Simulation summary

HSE06 predicts that a (11-20)-oriented surface of InScO3 in R3m, #160 (5.1 Å thick layer) has a VBM depth below vacuum of 6.90 eV.